DFT results

α-gallium nitride, substitutional calcium on the gallium site adjacent to substitutional sulfur on the nitrogen site, charge +1, spin 1/2, about Cs symmetry, nucleus: Ga with 4 N at 1.90 to 2.02 Å, 2.02 Å from the atom with the most spin
functional: r2SCAN on HSE06 geometries
⁶⁹Ga quadrupole coupling constant: 29.4 MHz
Voronoi spin population of the atom: -0.006 electrons